{"compound": "Ru (0001), bare", "system": "reaction [C6H5N]H* + Ta(NtBu)(NMe2)3 → [C6H5N]Ta(NtBu)(NMe2)2* + HNMe2 (Ta(NtBu)(NMe2)3 = (tert-butylimido)tris(dimethylamido)tantalum) at a full inhibitor layer of aniline (bound by aniline → C6H6N* + ½ H2; 1.9 per nm²), 10 Pa gas pressure, 1.57 nm² cell", "method": "transition-state theory on rev-vdW-DF2//r2SCAN+rVV10", "remark": "not checked against measurements; with estimated vibrations", "lg(k/s⁻¹) for the reaction starting from the adsorbed state, 250 °C": 3.1}
{"compound": "TiN(111) surface with a full O monolayer at bulk-continuation N sites, one in three O present as O-H", "system": "reaction O-[C5H13O2Si]* + MoO2Cl2 → O-MoO2Cl* + [C5H13O2Si]Cl at a full inhibitor layer of trimethoxy(propyl)silane (bound by Si(nPr)(OMe)3 + H* → SiC5H13O2* + CH4O; 1.8 per nm²), 10 Pa gas pressure, 1.62 nm² cell", "method": "transition-state theory on rev-vdW-DF2//r2SCAN+rVV10", "remark": "not checked against measurements; a surface atom is drawn up, over an unknown barrier; from a constrained structure, not a true saddle; other bonds change too; the adsorbed precursor is ionized, so this holds only at about one per cell; with estimated vibrations", "lg(k/s⁻¹) for the reaction starting from the adsorbed state, 400 °C": 4.3}
{"compound": "non-crystalline SiO2 with 4.1 surface OH groups per square nanometer", "system": "reaction O-[C4H12NSi]* + Hf(OtBu)4 → O-Hf(OtBu)3* + [C4H12NSi]OtBu (Hf(OtBu)4 = tetrakis(tert-butoxo)hafnium) at a full inhibitor layer of bis(dimethylamino)dimethylsilane (bound by SiMe2(NMe2)2 + H* → SiC4H12N* + C2H7N; 2.1 per nm²), less one molecule per cell,, 10 Pa gas pressure, 1.45 nm² cell", "method": "transition-state theory on optB88-vdW//r2SCAN+rVV10", "remark": "not checked against measurements; crowded by its periodic images; from a constrained structure, not a true saddle; one patch of a glass that a learned potential made; the reference layer relaxed to a lower form; the slab has a lower form; with estimated vibrations", "lg(k/s⁻¹) for the reaction starting from the adsorbed state, 250 °C": -7.2}
{"compound": "non-crystalline Al2O3 with 7.2 surface OH groups per square nanometer", "system": "reaction [C2H2N3]* + Mo(CO)6 → [C2H2N3]Mo(CO)5* + CO at a full inhibitor layer of 1,2,4-triazole (bound by triazole + OH* → C2H2N3* + H2O; 2.7 per nm²), less one molecule per cell,, 10 Pa gas pressure, 1.11 nm² cell", "method": "transition-state theory on ωB97M-V//r2SCAN+rVV10", "remark": "not checked against measurements; an unconfirmed saddle; one patch of a glass that a learned potential made; the slab has a lower form; with estimated vibrations", "lg(k/s⁻¹) for the reaction starting from the adsorbed state, 250 °C": -1.1}
{"compound": "non-crystalline TiO2 with 4.1 surface OH groups per square nanometer", "system": "reaction O-[C5H13O2Si]* + HfCl4 → O-HfCl3* + [C5H13O2Si]Cl* at a full inhibitor layer of trimethoxy(propyl)silane (bound by Si(nPr)(OMe)3 + H* → SiC5H13O2* + CH4O; 2.0 per nm²), less one molecule per cell,, 10 Pa gas pressure, 1.46 nm² cell", "method": "transition-state theory on rev-vdW-DF2//r2SCAN+rVV10", "remark": "not checked against measurements; one patch of a glass that a learned potential made; with estimated vibrations", "lg(k/s⁻¹) for the reaction starting from the adsorbed state, 250 °C": 0.3}
{"compound": "amorphous Si3N4 film surface with NH2 and NH site densities of 4.3 and 4.3 nm⁻², respectively", "system": "reaction OctPO3H2 → C8H18O3P* + H* (by O-H scission, opening one of the surface's Si-N bonds; OctPO3H2 = octylphosphonic acid), 10 Pa gas pressure, 2.33 nm² cell", "method": "transition-state theory on HSE06-D3(BJ)//r2SCAN+rVV10", "remark": "r2SCAN+rVV10 missed its lab check on sticking probabilities; a higher saddle may lie on the way; its edge-sharing tetrahedra may be unusually reactive; one patch of a glass that a learned potential made; the slab has a lower form", "lg(k/s⁻¹) for the reaction starting from the adsorbed state, 250 °C": 10.7}
{"compound": "hydroxylated ZrO2(-111) in the monoclinic phase, with 4.5 bridging OH/nm²", "system": "reaction Mo(NMe2)4 → Mo(NMe2)3* + NMe2* (with further changes of bonds; Mo(NMe2)4 = tetrakis(dimethylamido)molybdenum), 10 Pa gas pressure, 1.33 nm² cell", "method": "transition-state theory on HSE06-D3(BJ)//r2SCAN+rVV10", "remark": "r2SCAN+rVV10 missed its lab check on sticking probabilities; a lower path may exist; includes a rearrangement of the surface; its electronic state is in doubt; with estimated vibrations", "lg(k/s⁻¹) for the reaction starting from the adsorbed state, 250 °C": -0.7}
{"compound": "Cu2O(100) with 5.6 bridging OH per nm² (a model of copper's native oxide)", "system": "reaction O-H* + Ru(PhEt)(Et-chd) → O-Ru(Et-chd)(PhEt·H)* (Ru(PhEt)(Et-chd) = (1-ethyl-1,4-cyclohexadiene)(ethylbenzene)ruthenium), 1.43 nm² cell, gas at 10 Pa", "method": "transition-state theory on HSE06-D3(BJ)//r2SCAN+rVV10", "remark": "r2SCAN+rVV10 missed its lab check on sticking probabilities; a lower path may exist; crowded by its periodic images; with estimated vibrations", "lg(k/s⁻¹) for the reaction starting from the adsorbed state, 250 °C": -5.9}
{"compound": "bare Co(0001)", "system": "reaction [C5H7O2]* + MoO2Cl2 → Cl* + [C5H7O2]MoO2Cl* at a full inhibitor layer of acetylacetone (enol) (bound by Hacac → C5H7O2* + ½ H2; 2.7 per nm²), 1.47 nm² cell, gas at 10 Pa", "method": "transition-state theory on optB88-vdW//r2SCAN+rVV10", "remark": "not checked against measurements; a structure isn't fully relaxed; from a constrained structure, not a true saddle; the adsorbed precursor is ionized, so this holds only at about one per cell; with estimated vibrations", "lg(k/s⁻¹) for the reaction starting from the adsorbed state, 400 °C": 9.0}
{"compound": "non-crystalline HfO2 with 6.7 surface OH groups per square nanometer", "system": "reaction PH3 → PH2* + H*, 10 Pa gas pressure, 1.19 nm² cell", "method": "transition-state theory on ωB97M-V//r2SCAN+rVV10", "remark": "r2SCAN+rVV10 missed its lab check on sticking probabilities; a lower path may exist; one patch of a glass that a learned potential made; other bonds change too; with estimated vibrations", "lg(k/s⁻¹) for the reaction starting from the adsorbed state, 250 °C": -8.9}
{"compound": "(0001) surface of wurtzite CoO bearing 5.7 bridging OH groups per square nanometre, representing cobalt native oxide", "system": "reaction HfCl4 → HfCl3* + Cl* at a full inhibitor layer of butanethiol (bound by BuSH + OH* → C4H9S* + H2O; 5.7 per nm²), 10 Pa gas pressure, 1.40 nm² cell", "method": "transition-state theory on HSE06-D3(BJ)//r2SCAN+rVV10", "remark": "not checked against measurements; a structure isn't fully relaxed; from a constrained structure, not a true saddle; with estimated vibrations", "lg(k/s⁻¹) for the reaction starting from the adsorbed state, 250 °C": -17.6}
{"compound": "Cu (100), bare", "system": "reaction SiMe3(NMe2) → SiMe3* + NMe2* (SiMe3(NMe2) = (dimethylamino)trimethylsilane), 10 Pa gas pressure, 1.01 nm² cell", "method": "transition-state theory on optB88-vdW//r2SCAN+rVV10", "remark": "r2SCAN+rVV10 missed its lab check on sticking probabilities; a lower path may exist; with estimated vibrations", "lg(k/s⁻¹) for the reaction starting from the adsorbed state, 250 °C": -4.4}